- Y₄HfC₅ in I4/m: DFT (r2SCAN) density of states within about 0.4 eV of the Fermi energy 0.638 states/eV per atom
- La₃Rh₂C₂N₃ in I4/mmm, neutral lanthanum-site vacancy (6-fold site), periodic cell with 50 atoms: DFT (r2SCAN) mean outward NN displacement Δr around the defect 0.255 Å, maximum host-atom displacement Δr_max 0.297 Å
- CuAg₂InP₂O₈ in C2/m: GAM (remark: doubtful: it includes the strain energy of another functional's geometry) ΔEf -1.44 eV atom⁻¹
- Pd₂NiAu in P4/mmm: HSE12 computed band-gap energy 0.00 eV
- Zr4NbGa3 in I4/mcm: DFT (PBEsol) C33 206.2 GPa, C44 37.15 GPa, Voigt-Reuss-Hill Poisson ratio ν_VRH 0.311, longitudinal wave velocity of the polycrystalline aggregate 5.239 km s⁻¹, transverse acoustic velocity vT in polycrystalline form 2.743 km s⁻¹, Debye temperature derived from elastic moduli 344.2 K
- La₂InGa₄Al₃ in P-4m2, gallium-site silicon (site 1 of 3), 1-in-12 replacement: DFT (PBEsol) (remark: doubtful: it relaxed to a cell whose proportions differ from the given one's by over 8%) density of states within about 0.4 eV of the Fermi energy 0.486 states/eV per atom
- Zr₆Zn₅In in Immm, (001) slab, film 19.6 angstroms in thickness: HSEsol computed band-gap energy 0.00 eV
- GeSi₁₁C₂ in R3m: DFT (r2SCAN) density of states within about 0.4 eV of the Fermi energy 0.070 states/eV per atom